Calculations on the gas-phase ion-pair formation e⁻ + SeCl(OMe) → Se(OMe)⁺ + Cl⁻ + e⁻ with ωB97M-V//ωB97X-D3(BJ) (remark: not checked against measurements) yield a minimum energy thermochemically required for the reaction at 0 K of 7.79 eV.